adsorbed CH3 on Al-terminated RuAl(100) carrying 5.6 pre-adsorbed Cl per nm², slab cell with a surface area of 1.07 nm²
functional: rev-vdW-DF2
remark: this method missed its lab check on clean surfaces; the search may have missed a lower arrangement of the layer
adsorption energy E_ads (negative = bound): -2.13 eV
change in E_ads with respect to the pristine surface (positive = less strongly bound): 0.23 eV

near-interfacial B_i defect in a SiO2/Si3N4 stack, 1.1 Å into the amorphous Si3N4 from interface 2, bonded to 1 N + 2 O at charge +3, bonded to 1 N + 1 O + 1 Si at charge -1, Fermi level at the VBM of amorphous Si3N4, against α-rhombohedral B
functional: HSE06 hybrid DFT
remark: one site in one model; includes a wider rearrangement of the stack; not checked against measurements
formation energy of the defect with charge q = 0: 3.09 eV

c-BN, (C_B + H_i) complex, charge -1, spin 1/2, about Cs symmetry, nucleus: C with 1 H at 1.03 Å and 2 N at 1.44 Å, part of the defect and with the most spin
functional: HSE06 hybrid DFT
remark: this charge is never the stable one
carbon-13 contact hyperfine coupling: 565 MHz
dipolar ¹³C hyperfine coupling constant T (A∥ = a_iso + 2T): 43.5 MHz
N↑ − N↓ in the atom's Voronoi cell: 0.452 electrons
atomic s spin population ρs (PAW sphere): 0.080 electrons
integrated p spin density inside the atomic PAW sphere: 0.247 electrons

amorphous SiO2 surface with an OH density of 4.1 nm⁻², reaction O-H* + O-SiHMe2* → (O)2SiMe2* + H2 (later ligand exchange; following O-H* + SiH2Me2 → O-SiHMe2* + H2; the grafted Si is bonded to one O of the surface), in-plane supercell area 1.45 nm²
functional: r2SCAN+rVV10
remark: one patch of a glass that a learned potential made
zero-point energy correction to the activation energy: -0.13 eV
zero-point energy correction to the reaction energy to the separated products: -0.21 eV

monoclinic ZrO2 [P2_1/c, #14], (Sc_Zr + Ta_Zr) complex, charge +1, spin 1/2, about C1 symmetry, nucleus: Zr with 7 O at 2.06 to 2.23 Å, 2.2 Å from the atom with the most spin
functional: HSE06 hybrid DFT
remark: the isotropic part is numerically unsure by about 3 MHz; the isotropic part lacks core polarization
A(⁹¹Zr) principal value (smallest in magnitude): 9.16 MHz
⁹¹Zr hyperfine interaction tensor eigenvalue of second-largest magnitude: 9.74 MHz
⁹¹Zr hyperfine interaction tensor eigenvalue of greatest magnitude: 11.4 MHz

gas-phase protolysis Ni(CH2CHCH2)Cp + HN(CH3)2 → Ni(N(CH3)2)Cp + CH3CHCH2
functional: PBE0-D3(BJ)//ωB97X-D3(BJ)
remark: the same calculation in ωB97M-V missed its lab check on activation energies
TS enthalpy relative to isolated reactants (triplet surface, T = 298 K): 68.2 kJ/mol

H interstitial in amorphous SnO2
functional: HSE06 hybrid DFT
remark: a learned potential made the glass; probably too shallow; leaves out levels buried in the valence band
σ_sites of the occupied KS H level, charge -1: 0.33 eV

NH3* + O* → NH2* + OH* on Pt(111)
functional: optB88-vdW//rev-vdW-DF2
remark: not checked against measurements
ΔrE for separately adsorbed species: 0.61 eV